First-principles data

According to DFT (r2SCAN), the LiPd2ScTe2 (110) surface (#115) has an adsorption energy of intact H2 (r²SCAN) of -0.25 eV.

At the DFT (r2SCAN) level, the (131) surface of SrRhGe3 (Cmmm) shows an adsorption energy of intact H2 (r²SCAN) of -0.46 eV.

At the DFT (r2SCAN) level, a (01-12) slab of Y2O3 (yttrium(III) oxide) (#167) shows an adsorption energy of intact H2 (r²SCAN) of -0.16 eV.

At the DFT (r2SCAN) level, the Mg3Pd20Si6 (111) surface (#216) shows an adsorption energy of intact H2 (r²SCAN) of -0.37 eV.

At the DFT (r2SCAN) level, the Ni2Cu2Zn3Sn (110) surface (#122) shows an adsorption energy of intact H2 (r²SCAN) of -0.25 eV.

According to DFT (r2SCAN), the MgZn3Te4 (102) surface (#121) has an adsorption energy of intact H2 (r²SCAN) of -0.09 eV.

According to DFT (r2SCAN), the (0001) surface of Ba13W10O39 (R-3m) has an adsorption energy of intact H2 (r²SCAN) of -0.07 eV.

At the DFT (r2SCAN) level, the C49 hafnium digermanide (021) surface shows an adsorption energy of intact H2 (r²SCAN) of -0.09 eV.

At the DFT (r2SCAN) level, the LaNiAsO (110) surface (#129) shows an adsorption energy of intact H2 (r²SCAN) of -0.11 eV.

At the DFT (r2SCAN) level, the (0001) surface of NbV7S14 (P-3) shows an adsorption energy of intact H2 (r²SCAN) of -0.21 eV.

According to DFT (r2SCAN), the (0001) surface of Sb3Se2 (R-3m) has an adsorption energy of intact H2 (r²SCAN) of -0.11 eV.

According to DFT (r2SCAN), the Sc9Bi5O5 (001) surface (#12) has an adsorption energy of intact H2 (r²SCAN) of -0.15 eV.

At the DFT (r2SCAN) level, the Ru5Os3PdPt (0001) surface (#160) shows an adsorption energy of intact H2 (r²SCAN) of -0.12 eV.

At the DFT (r2SCAN) level, the spinel manganese(II) chromite (311) surface shows an adsorption energy of intact H2 (r²SCAN) of -0.18 eV.

According to DFT (r2SCAN), the Mg8TiHg7 (111) surface (#139) has an adsorption energy of intact H2 (r²SCAN) of -0.36 eV.

According to DFT (r2SCAN), the Rh4GaGeAs2 (011) surface (#6) has an adsorption energy of intact H2 (r²SCAN) of -0.21 eV.

At the DFT (r2SCAN) level, the (01-14) surface of La5Pt2Bi3Sb2 (P-3m1) shows an adsorption energy of intact H2 (r²SCAN) of -0.12 eV.

At the DFT (r2SCAN) level, the NbCu2Au15In2 (100) surface (#6) shows an adsorption energy of intact H2 (r²SCAN) of -0.19 eV.

According to DFT (r2SCAN), the (010) surface of K4W4O13 (Cmcm) has an adsorption energy of intact H2 (r²SCAN) of -0.05 eV.

At the DFT (r2SCAN) level, the (101) surface of CoSbSe (Pmn21) shows an adsorption energy of intact H2 (r²SCAN) of -0.36 eV.

At the DFT (r2SCAN) level, the La6TeI10 (010) surface (#2) shows an adsorption energy of intact H2 (r²SCAN) of -0.16 eV.

At the DFT (r2SCAN) level, the (001) surface of Ba4P2S (Pnma) shows an adsorption energy of intact H2 (r²SCAN) of -0.08 eV.

At the DFT (r2SCAN) level, a (103) slab of HoGa2 (holmium digallide) (#74) shows an adsorption energy of intact H2 (r²SCAN) of -0.24 eV.

According to DFT (r2SCAN), the MgTiN2 (010) surface (#26) has an adsorption energy of intact H2 (r²SCAN) of -0.11 eV.